DFT results

Ca2RuSnO6 (I4/m), on the lattice of Sr2RuSnO6 by DFT-PBE => density of states N(E) averaged over approximately E<sub>F</sub> ± 0.2 eV 0.422 states/eV per atom, spin polarisation of the electronic states near the Fermi level -99.81 %, highest spin magnetic moment among all atomic sites 1.503 Bohr magnetons
Au<sub>3</sub>Ni<sub>3</sub>Mn<sub>2</sub> (P-4m2, tetragonal) by LDA (VWN) (remark: doubtful) => density of states N(E) averaged over approximately E<sub>F</sub> ± 0.2 eV 0.296 states/eV per atom, spin polarisation of the electronic states near the Fermi level 42.31 %
PtMoS<sub>4</sub> (C2/m, monoclinic) by GFN1-xTB (tight binding) (remark: doubtful: it relaxed to a cell whose proportions differ from the given one's by over 8%) => density of states N(E) averaged over approximately E<sub>F</sub> ± 0.2 eV 0.645 states/eV per atom
Zr<sub>2</sub>Hf<sub>2</sub>C<sub>3</sub>N (R-3m, rhombohedral), biaxial ε<sub>∥</sub> = -0.8%, (10-10) plane by DFT-PBE => density of states N(E) averaged over approximately E<sub>F</sub> ± 0.2 eV 0.168 states/eV per atom, energy difference ΔE with respect to the unstrained lattice 2.799 meV per atom, average in-plane stress (tensile positive) -4.396 GPa
Li<sub>3</sub>SeS<sub>2</sub> (P4/mmm, tetragonal) by DFT-PBE => density of states N(E) averaged over approximately E<sub>F</sub> ± 0.2 eV 0.311 states/eV per atom
TaZrCN (R3m, rhombohedral) by DFT (LDA) => density of states N(E) averaged over approximately E<sub>F</sub> ± 0.2 eV 0.294 states/eV per atom, average v<sub>F</sub> 7.657 10⁵ m/s
Al<sub>2</sub>AgTi (Fm-3m, cubic) by LDA (VWN) => density of states N(E) averaged over approximately E<sub>F</sub> ± 0.2 eV 0.904 states/eV per atom, average v<sub>F</sub> 2.777 10⁵ m/s, highest spin magnetic moment among all atomic sites 0.000 Bohr magnetons
PtVSr<sub>2</sub>O<sub>6</sub> (P4/mmm, tetragonal) by DFT (LDA) (remark: doubtful) => density of states N(E) averaged over approximately E<sub>F</sub> ± 0.2 eV 0.179 states/eV per atom, highest spin magnetic moment among all atomic sites 0.001 Bohr magnetons
Zr<sub>3</sub>C<sub>2</sub> (P6<sub>3</sub>/mmc, hexagonal), P = 8 GPa by DFT-PBE => density of states N(E) averaged over approximately E<sub>F</sub> ± 0.2 eV 0.212 states/eV per atom
WMo3N4 (P-3m1), +2% biaxial strain in the (0001) plane by DFT (LDA) => density of states N(E) averaged over approximately E<sub>F</sub> ± 0.2 eV 0.400 states/eV per atom
Fe<sub>7</sub>Mn (Cmmm, orthorhombic), biaxial ε<sub>∥</sub> = +0.5%, (010) plane by DFT-PBEsol => density of states N(E) averaged over approximately E<sub>F</sub> ± 0.2 eV 1.020 states/eV per atom, spin polarisation of the electronic states near the Fermi level 45.29 %, highest spin magnetic moment among all atomic sites 2.150 Bohr magnetons, energy difference ΔE with respect to the unstrained lattice 0.669 meV per atom, average in-plane stress (tensile positive) 2.010 GPa
Hf2SSe2Te (P3m1), +1.2% biaxial strain in the (0001) plane by DFT-PBEsol => density of states N(E) averaged over approximately E<sub>F</sub> ± 0.2 eV 0.182 states/eV per atom